Calculated properties

With r²SCAN+rVV10, we obtain for rearranged, initially bare β-Si$_{3}$N$_{4}$(0001) with 4.0 N/nm² each replaced by 3 Br (1.50 nm² cell) (remark: a rebuilt layer, which a real surface needn't reach) a pre-modification mean Bader charge, lifted surface Si bonded to 3 added Br of 3.09 e and a mean Bader charge of lifted surface Si bonded to 3 Br from the added atoms, after modification of 2.86 e.